1. gaseous NFCl2: PBE0-D3(BJ) N-F distance (centre to ligand) 1.387 Å, N-Cl distance (centre to ligand) 1.744 Å, intrinsic atomic orbital charge on the central N 0.00 e, Bader charge on the central N 0.12 e